DFT results

Formula  Symmetry  System  experiment  Theory  Remark  Result
HfSn₅N₈  No. 216  -  -  GGA-PBE  doubtful  reciprocal of the direction-averaged inverse hole effective mass 0.922 mₑ
α-HgI₂  -  +2.4% biaxial strain in the (001) plane  unstrained HgI2 (P42/nmc): a = 4.36, c = 12.34 Å; unstrained HgI2 (α, tetragonal, P42/nmc): density = 6.4 g/cm³  PBE+D3(BJ)  -  cell parameter a 4.517 Å; c-axis lattice parameter 11.91 Å; calculated density 6.210 g cm⁻³; mean nearest-neighbour distance 2.843 Å; shortest I–neighbor distance in the first coordination shell 2.843 Å; maximum first-shell bond length around iodine 2.843 Å